DFT results

CoAlBO4 (I-4), transition: Néel
functional: PBE force theorem, Monte Carlo
Néel temperature by the force theorem: 26 K